Within r2SCAN with HSE06 band edges, an O dopant on a Se site in monoclinic CuAuSe₄ (P2₁/m) (4f site at (0.1, 0.5, 0.31), at the chemical potential limit giving the lowest defect formation energy) is found to have a formation energy E_f of the defect with charge 0 for a Fermi level at the top of the valence band of 1.23 eV, a formation energy E_f of the defect with charge -1 for a Fermi level at the top of the valence band of 2.08 eV and a formation energy E_f of the defect with charge -2 for a Fermi level at the top of the valence band of 3.06 eV. A missing Bi atom in triclinic Bi₄O₇ (P1̄) (2i, frac. coords. 0.48 0.01 0.76, atomic μ fixed by the host's decomposition phases) was studied in r2SCAN with HSE06 band edges (remark: From another starting structure this defect rearranged the whole cell, so a lower form exists, its energies are upper limits, and its levels may be wrong), where its formation energy E_f of the defect with charge -1 for a Fermi level at the top of the valence band equals 3.86 eV.